First-principles data

PBE0-D3(BJ)//ωB97X-D3(BJ) gives the loss of CO from Cr(CO)5(PH3) to give Cr(CO)4(PH3) in the gas phase (remark: not checked against measurements) a BDE(0 K) of 1.91 eV. r²SCAN ΔSCF on HSE06+D3(BJ) geometries gives an added F atom (bonded to 2 W at 2.10 to 2.11 Å with an angle of 100°; 2.1 Å into the monolayer WSe2 from the interface) at a Se vacancy with added 2 F (charge -1; spin moment 1 μB; 1.3 Å into the monolayer WSe2 from the interface) in a stack of monolayer WSe2 capped with amorphous HfO2 (remark: atoms' shifts narrowly missed their lab check; one small model of the interface; the mean of any spin-split line) a F 1s binding energy referenced to the valence band maximum of monolayer WSe2, single-line calibrated of 684.30 eV. PBEsol gives P_{i} in monoclinic hafnium oxide (q = +3) a smallest eigenvalue of the on-site force-constant matrix of P of 32.5 eV/Å², an intermediate principal on-site spring constant k_mid of phosphorus of 38.9 eV/Å² and a P self-force constant along the stiffest principal axis of 46.2 eV/Å². ωB97M-V/SMD//B3LYP-D4 with no outer waters predicts that aqueous [AsO2(H3SiO4)2]⁻ (tetrahedral, singlet, ligand bound by 2 O, protonated at O ×6; ligand, in any protonation state: silicate) has a HOMO level of -10.672 eV, a LUMO energy level (E_LUMO, potentially a diffuse state) of 0.483 eV, a ΔE_solv (continuum model) of -303.5 kJ mol⁻¹ and a dipole moment about the center of mass of 10.36 D. HSE06 predicts that a nearest-neighbor B_{C}–V_{C} pair in 3C-silicon carbide (3C polytype, charge 0, spin 1/2, about Cs symmetry, nucleus: Si with 2 C at 1.86 to 1.87 Å and 1 B at 1.92 Å, 3.0 Å from the atom with the most spin) has an integrated spin magnetization in the atom's Voronoi volume of 0.133 electrons, an atomic s spin population ρs (PAW sphere) of 0.011 electrons, a net p-electron spin within the atom's projector augmented-wave sphere of 0.035 electrons and a d contribution to the site's PAW-sphere spin magnetisation of 0.008 electrons. LAK on r²SCAN geometries predicts that GaSb (space group F-43m) doped with 2.7×10²⁰ cm⁻³ Si occupying 1.56% of the Sb sublattice (periodic dopant array, charge state q = 0, cell fixed to the undoped r2SCAN+rVV10 lattice, no SOC) (remark: not checked against measurements) has a no. of itinerant holes per dopant atom of 1. ωB97M-V/SMD//B3LYP-D4 gives the third transition state in the aqueous cleavage of the Si-N bond of Si(NHSiH3)2(NH2)-NH2 (a cluster model of silicon nitride) by HO2⁻ (keeping its O-O bond) (3 further explicit waters, etchant at 1 mol/L, associative path; at this point: Si-N breaks) a Si–N(leaving group) Wiberg bond index of 0.19, an IAO atomic charge at the Si centre of 1.74 e and a leaving N atom charge (IAO) of -0.81 e. rev-vdW-DF2//r²SCAN+rVV10 gives the reaction HI(g) → I(surface) + 1/2 H2(g) on initially bare Rh(100), after adsorbing 3.5 I per nm² (1.15 nm² cell) (remark: r2SCAN+rVV10 missed its lab check; r2SCAN+rVV10's magnetism here may be an artefact) a mean differential reaction energy over the range from zero to this coverage of -2.64 eV. r²SCAN+rVV10 gives Si/Ce co-doped tetragonal ZrO2 (P42/nmc) with 3.12% Si and 3.12% Ce on the cation sites (no applied stress, one SQS realization with cell contents Zr30SiCeO64) a unit-cell volume per cation site of 33.61 Å³. HSE06 on r²SCAN geometries gives an O atom (bonded to 2 In and 2 Zn; 3.01 Å from the defect) at an O vacancy holding one H (charge +1; as H on metal; the missing O was bonded to 2 In and 2 Zn; nearest metals Zn at 1.9 Å, In at 2.0 Å, Zn at 2.3 Å, In at 2.4 Å and Zn at 3.3 Å) in amorphous In-Zn oxide (In:Zn = 1:2) (remark: such values missed their lab check; a learned potential made the glass) a nuclear quadrupole coupling constant C_Q of ¹⁷O of 2.19 MHz. PBEsol at r²SCAN's lattice gives a nearest-neighbor C_{O}–N_{O} pair in HZO [Pc] (polar orthorhombic phase, Hf/Zr in alternating (001) planes, q = -1, on a 4-fold and a 3-fold O site, C1 symmetry) a nitrogen–carbon bond distance in the defect center of 1.490 Å. r2SCAN gives TiAl [P4/mmm] (L10 structure, in uniaxial strain normal to (100), lateral lattice held) (remark: run without spin, though a magnetic state lies lower at the highest stress) an energy relative to the unstrained structure at 1.2% tensile strain of 1.4 meV per atom, an energy relative to the unstrained structure at 3% tensile strain of 8.4 meV per atom, an energy relative to the unstrained structure at 6% tensile strain of 32.4 meV per atom, an energy relative to the unstrained structure at 9% tensile strain of 69.9 meV per atom, an energy relative to the unstrained structure at 12% tensile strain of 119.0 meV per atom and an energy relative to the unstrained structure at 15% tensile strain of 177.3 meV per atom. binary-encounter-Bethe (BEB) theory on Hartree-Fock orbitals with an ωB97M-V threshold gives gaseous Ru(acac)3 (name: tris(acetylacetonato)ruthenium) (remark: not checked against measurements) a total cross section for ionization by electron impact at 8 eV of 0.0948 Å², a total cross section for ionization by electron impact at 10 eV of 0.797 Å² and a total cross section for ionization by electron impact at 12 eV of 2.08 Å². r²SCAN ΔSCF on r²SCAN+rVV10 geometries predicts that a Cl atom (bonded to 3 Cu of the surface) of the adsorbed product of the step BCl3 → BCl2* + Cl* on clean (111) surface of copper (θ = 1.14 nm⁻²) (remark: not checked against measurements; the product may have lower forms) has a Cl 2p3/2 binding energy shift relative to Cl bonded to B in gas-phase BCl3 (work function of the adsorbate-free surface added) of -3.66 eV, a Cl 2p3/2 BE shift, initial-state part (adsorbate-free surface WF added, reference: Cl bonded to B in gas-phase BCl3) of -0.23 eV and a Cl 2p3/2 BE shift due to final-state effects, referenced to Cl bound to B in BCl3 vapor (WF of the adsorbate-free surface added to the BE) of -3.43 eV. r2SCAN predicts that C_{O} in sapphire (alumina) (spin magnetic moments of 1 and 0 μB in charge states -1 and -2, respectively, metastable in charge state -1) (remark: such barriers missed their lab check, and real ones can be far lower) has a classical electron capture barrier at charge -1 from the configuration coordinate diagram of 0.91 eV, an electron capture barrier from Marcus theory (initial charge state -1) of 0.92 eV and a Marcus barrier for valence-band hole capture by the -2 charge state of 0.84 eV. r2SCAN predicts that an O atom (bonded to 3 In and 1 Zn; 3.21 Å from the defect) at an O vacancy (charge +2; the missing O was bonded to 3 In and 1 Zn; nearest metals In at 2.3 Å, In at 2.5 Å, In at 2.6 Å, In at 2.8 Å and Zn at 2.9 Å) in amorphous In-Zn oxide (In:Zn = 2:1) (remark: such values missed their lab check; a learned potential made the glass; includes a lasting rearrangement of the glass; the sign means little, as η is near 1) has a nuclear quadrupole coupling constant C_Q of ¹⁷O of -2.90 MHz and a quadrupolar asymmetry of 0.91.